Relaxed structures from a DFT study of a free-standing 0.71 nm thick (111) film of Ag (Fm-3m); 3 atomic layers, with 6.9 F atoms/nm² adsorbed in an ordered layer on the top face

They can include metastable forms, forms that only their symmetry keeps from distorting, and reference structures, such as a clean host or a free molecule. Many lattices were held, and may come from another functional.

A film (6 Ag and 1 F atoms), relaxed in PBEsol:
7
Lattice="4.3541 2.5138 0 -1.4514 2.5138 0 0 0 19.7" pbc="T T F"
Ag -0.016 1.435 7.607
Ag 1.439 3.951 7.598
Ag -0.02 3.106 9.886
Ag 2.895 3.114 9.921
Ag 1.485 2.298 12.132
Ag 2.829 4.748 12.22
F 0.129 1.508 13.636

A film (6 Ag and 1 F atoms), relaxed in r2SCAN:
7
Lattice="4.3541 2.5138 0 -1.4514 2.5138 0 0 0 19.7" pbc="T T F"
Ag -0.107 1.638 7.454
Ag 2.796 1.639 7.469
Ag 1.357 0.808 9.84
Ag 2.8 3.316 9.806
Ag 4.311 2.513 12.108
Ag 1.3 2.451 12.18
F 2.936 1.719 13.612

A film (6 Ag and 1 F atoms), relaxed in PBEsol:
7
Lattice="4.3541 2.5138 0 -1.4514 2.5138 0 0 0 19.7" pbc="T T F"
Ag 2.912 1.689 7.446
Ag 0.017 1.693 7.487
Ag 1.482 0.863 9.768
Ag 2.918 3.368 9.763
Ag 4.333 2.509 12.024
Ag 1.525 2.564 12.061
F 1.351 0.788 13.517

A film (6 Ag and 1 F atoms), relaxed in r2SCAN:
7
Lattice="4.3541 2.5138 0 -1.4514 2.5138 0 0 0 19.7" pbc="T T F"
Ag 0.017 1.693 7.419
Ag 2.915 1.69 7.38
Ag 1.478 0.861 9.763
Ag 2.917 3.368 9.759
Ag 4.329 2.506 12.069
Ag 1.525 2.564 12.108
F 1.356 0.791 13.569
